Computed values

Q: What does rev-vdW-DF2 give for the band of the Ge-H stretch of GeH2 bonded to two Si (the lower in wavenumber of 2 such; one mode per cell) at the reacting site before the step H* + H* → H2(g) (with both atoms from the first of two neighbouring top atoms that aren't dimerised (SiH-H and GeH-H); each site atom also has an outer H) on H-covered Si(001)-2×1 (2.4 nm² cell) (remark: not checked against measurements)?
A: The out-of-plane IR intensity per cell is 8.5 km/mol.

Task: estimate the GGA-PBEsol result for the band of the Si-O stretch of OH bonded to Si (mixed with the motion of the slab's own bonds; bend of OH bonded to Si; the higher in wavenumber of 2 such; one mode per cell) at the reacting site before the step O-MoCl4* + H2O → O-MoCl3(OH)* + HCl (earlier: MoCl5 binds at O-H and loses Cl as HCl) on α-cristobalite SiO2(101) with a single-silanol density of 4.9 nm⁻² (supercell cross-section 1.6 nm²) (remark: not checked against measurements).
Answer: out-of-plane IR intensity per cell 9.0 km/mol

Q: What does GGA-PBEsol give for the band of the Si-H stretch of SiH bonded to two Cl and Si (one mode per cell) at the reacting site after the step SiH2Cl2(g) → SiHCl2* + H* (at the two atoms of one dimer (bare Si and bare Si)) on clean Si0.25Ge0.75(001)-2×1 (supercell cross-section 2.5 nm²) (remark: not checked against measurements; the product may have lower forms)?
A: The out-of-plane IR intensity per cell is 1.4 km/mol.

Q: What does GGA-PBEsol give for the band of the antisymmetric N-H stretch of weakly hydrogen-bonded NH2 bonded to Si (one mode per cell) at the reacting site after the step N-H* + SiH3(NiPr2) → N-SiH3* + HNiPr2 on NH2/NH-terminated β-Si3N4(0001) (6.0 NH2 nm⁻², 6.0 NH nm⁻²) (supercell cross-section 1.5 nm²) (remark: not checked against measurements; the product may have lower forms)?
A: The out-of-plane IR intensity per cell is 6.6 km/mol.

Task: estimate the r2SCAN+rVV10 result for the band of the symmetric C-H stretch of CH2 bonded to C and S (one mode per cell) at the reacting site after the step EtSH → SEt* + H* (EtSH dissociates at a bond to H) on bare (110)-oriented Mo (supercell cross-section 1.1 nm²) (remark: not checked against measurements; the product may have lower forms).
Answer: out-of-plane IR intensity per cell 0.7 km/mol

Task: estimate the GGA-PBEsol result for the band of the O-H stretch of OH bonded to Hf (one mode per cell) at the reacting site after the step O-HfCl3* + H2O → O-HfCl2(OH)* + HCl (earlier: HfCl4 binds at O-H and loses Cl as HCl) on hydroxylated α-Al2O3(0001) slab bearing 15.3 bridging OH per square nanometer of surface (supercell cross-section 1.4 nm²) (remark: not checked against measurements; the product may have lower forms; rough, from few k-points).
Answer: infrared intensity per cell, sum of the two in-plane polarizations 51 km/mol

Q: What does r2SCAN+rVV10 give for the band of the bend of CH bonded to two C (the 4th highest in wavenumber of 9 such; 2 modes per cell) at the reacting site after the step OH* + aniline → NHPh* + H2O on hydroxylated monoclinic HfO2(-111), with 2.3 terminal OH and 2.3 bridging OH per nm² (1.3 nm² cell) (remark: not checked against measurements; the product may have lower forms)?
A: The out-of-plane IR intensity per cell is 2.1 km/mol.

Task: estimate the GGA-PBEsol result for the band of the scissor of NH2 bonded to Ga (6 modes per cell) on GaN(10-10) slab with a single H adsorbed on every top-layer N and a single NH2 on every top-layer Ga (supercell cross-section 1.0 nm²) (remark: not checked against measurements; rough, from few k-points).
Answer: infrared intensity per cell, sum of the two in-plane polarizations 6.6 km/mol

Task: estimate the r2SCAN+rVV10 result for the band of the bend of NH bonded to Al and Hf (the lower in wavenumber of 2 such; one mode per cell) at the reacting site after the step N-H* + HfCl4 → N-HfCl3* + HCl on AlN(10-10) slab with a single H adsorbed on every top-layer N and a single NH2 on every top-layer Al (supercell cross-section 0.9 nm²) (remark: not checked against measurements; noisy force constants; the product may have lower forms).
Answer: out-of-plane IR intensity per cell 6.3 km/mol

Task: estimate the GGA-PBEsol result for the band of the O-H stretch of OH bonded to Ta (3 modes per cell) on a-Ta2O5 (4.7 OH/nm²) (supercell cross-section 1.3 nm²) (remark: not checked against measurements; one small patch, and a learned potential made the glass).
Answer: out-of-plane IR intensity per cell 200 km/mol